Simulation summary

* tetragonal PtIn4Ga in #123: MACE-MPA-0 (machine-learned potential) volume per atom 24.0 Å³/atom
* monoclinic Pt8PdCu2 in #12: EAM (force field) volume per atom 14.2 Å³/atom
* tetragonal Tl2CdGeSe4 in #121: DFT-HSE06 volume per atom 28.3 Å³/atom
* tetragonal Zr2TiGe2 in #127: r2SCAN+SOC volume per atom 18.5 Å³/atom